DFT results

Within binary-encounter-Bethe (BEB) theory on Hartree-Fock orbitals with an ωB97M-V threshold, gaseous TaMeCl4 (name: tetrachloro(methyl)tantalum) (remark: not checked against measurements; Hartree-Fock's electronic state may differ from DFT's) is found to have a total electron-impact ionization cross section at 12 eV of 0.118 Å², a total electron-impact ionization cross section at 15 eV of 1.58 Å², a total electron-impact ionization cross section at 20 eV of 6.16 Å², a total electron-impact ionization cross section at 30 eV of 12.3 Å², a total electron-impact ionization cross section at 50 eV of 17.3 Å² and a total electron-impact ionization cross section at 70 eV of 18.3 Å². Within binary-encounter-Bethe (BEB) theory on Hartree-Fock orbitals with an ωB97M-V threshold, gaseous H2S2 (name: disulfane) (remark: not checked against measurements) is found to have a total electron-impact ionization cross section at 12 eV of 0.692 Å², a total electron-impact ionization cross section at 15 eV of 1.82 Å², a total electron-impact ionization cross section at 20 eV of 3.83 Å², a total electron-impact ionization cross section at 30 eV of 6.28 Å², a total electron-impact ionization cross section at 50 eV of 7.98 Å² and a total electron-impact ionization cross section at 70 eV of 8.07 Å².